hybrid DFT (HSE06) gives Cd replacing In (Cd$_{\mathrm{In}}$) in cubic In$_2$O$_3$ (charge 0, spin 1/2, on the In site with 6 O at a mean 2.19 Å, about C2 symmetry, nucleus: In with 6 O at 2.14 to 2.23 Å, 4.33 Å from the atom with the most spin, mean of 2 alike) (remark: the sign means little, as η is near 1) a NQCC of ¹¹⁵In of 124 MHz and a nuclear quadrupole coupling asymmetry η of 0.97.